formula & symmetry & case & lab value & functional & result \\
\hline
B1 Fe1 Re2 & P63/mmc, No. 194 & - & - & r2SCAN & shear modulus μ 133 GPa; tensile modulus 345 GPa \\
bcc Fe & - & - & shear modulus 82 GPa (α, 293 K), Young's modulus 207 GPa (annealed) & r2SCAN & shear modulus μ 67 GPa; tensile modulus 177 GPa \\
Au2 Hf1 S3 & P-1, No. 2 & - & - & r²SCAN+rVV10 & atomic volume 22 A^3/atom \\
Mg1 Mn3 Te4(001) & P4/nmm, No. 129 & - & - & r²SCAN+rVV10 & specific surface energy 0.1 J m-2 \\
Mg2 O3 V1 & Pmma, No. 51 & - & - & r²SCAN+U & formation energy from the elements -2.7 eV atom⁻¹ \\
Zr2CO2 & P-3m1 & - & - & r²SCAN+rVV10 & formation energy from the elements -2.6 eV atom⁻¹ \\
Ge1 O6 Y2 Zn1 & I41/a, No. 88 & - & - & r2SCAN & atomic volume 12 A^3/atom \\
Mg2MnRuN4 & P2/m & - & - & r2SCAN & net spin moment 0.0 μ_B/atom \\
Br1 F2 Hg1 & P21/c, No. 14 & start: r²SCAN & - & derived from DFT (r²SCAN) & band gap of the r2SCAN starting point for G0W0 1.00 eV \\
Tc2Be17 & R-3m & - & - & r2SCAN & net spin moment 0.0 μ_B/atom \\
Sc2Fe9Ga4Si2 & R-3m & - & - & r2SCAN & mass per unit volume 6.74 g/cm³; decomposition energy (negative if stable) 9 meV/atom; cohesive energy 4.49 eV atom⁻¹; DOS at EF 0.35 per eV per atom \\
BaGd2O4 & Pnma & (302) surface & - & r2SCAN & specific surface energy 1.0 J m-2 \\